Compound; Case; Method; Remark; Transition level above valence band of 4H-SiC (0/-1) [eV]
interstitial H near the interface of nitrided SiO2 on 4H-SiC(11-20); 3.8 Å into the amorphous SiO2 from interface 2, bonded to 1 N at charge +1, bonded to 1 Si at charge -1; r2SCAN; "one site in one model; a metastable level in HSE06; the same calculation in HSE06 missed its lab check"; 0.75